Formula, Space group, System, Theory, Remark, Result
ordered PbS0.5Se0.5, Cmmm, -, LAK, doubtful: it includes the strain energy of another functional's geometry, formation energy -0.73 eV/atom
CuNiSiSr(11-20) surface, P-6m2, 6.1 Å thin film, GAM, -, density of states within about 0.2 eV of the Fermi level 0.790 states/eV per atom